First-principles data

Calculations on GaTeCl in Pnnm with r²SCAN+D4 yield a ρ of 4.44 g/cm^3 and a formation energy ΔEcp relative to the most competing phases of -54 meV per atom. Experiment gives GaTeCl (phase not stated) a density of 4.17 g/cm³.

With r2SCAN meta-GGA, we obtain for Pt2P3S in P-1 a ρ of 8.17 g/cm^3, a formation energy ΔEcp relative to the most competing phases of 89 meV per atom and a cohesive energy of 4.70 eV/atom.

Calculations on NbPbS2 in P-6m2 with r2SCAN meta-GGA yield a ρ of 7.23 g/cm^3, a cohesive energy of 4.78 eV/atom and a DOS at EF of 0.265 per eV per atom.

Calculations on Ga12PdY4 in Im-3m with r2SCAN meta-GGA yield a ρ of 6.83 g/cm^3, a formation energy ΔEcp relative to the most competing phases of -2 meV per atom, a cohesive energy of 3.86 eV/atom and a DOS at EF of 0.19 per eV per atom.